Calculated properties

compound; case; method; remark; result
Pca2₁ Hf0.5Zr0.5O2 with 3.12% Be on cation sites, compensated by vacancies on 1.56% of O sites; clamped to the polar phase's (111) plane at -2% biaxial strain, in its own lowest orientation, one quasi-random Zr16Hf15BeO63 cell; r²SCAN+rVV10; -; "effective coordination number of Be 3.7; mean bond length of Be 1.691 Å; effective coordination number of Hf 6.7; mean bond length of Hf 2.114 Å; effective coordination number of Zr 6.7; mean bond length of Zr 2.133 Å"
rutile SnO2; F_O-Al_Sn pair, charge +1, spin 1/2, about Cs symmetry, nucleus: Sn with 6 O at 2.05 to 2.11 Å, 4.62 Å from the atom with the most spin, mean of 2 alike; DD-PBE0 on HSE06 geometries; -; net spin on the atom (in its Voronoi cell) 0.000 electrons
P42/nmc-phase ZrO2 whose cation sites are 12.5% Ho and whose O sites are 3.12% vacant, the vacancies compensating the dopant; stress-free, one quasi-random Zr28Ho4O62 cell; r²SCAN+rVV10; not checked against measurements; "shortest edge of the pseudocubic cell 5.125 Å; middle edge of the pseudocubic cell 5.126 Å; longest edge of the pseudocubic cell 5.156 Å"
3C-SiC; Mn_Si center, 3C polytype, charge -1, spin 2, about Cs symmetry, nucleus: Si with 4 C at 1.86 to 1.90 Å, 3.07 Å from the atom with the most spin, mean of 4 alike, the lower in isotropic coupling's size of 2 such; HSE06; -; "net spin on the atom (in its Voronoi cell) 0.014 electrons; net s spin on the atom (in its PAW sphere) 0.003 electrons; net p spin on the atom (in its PAW sphere) 0.004 electrons; net d spin on the atom (in its PAW sphere) 0.001 electrons"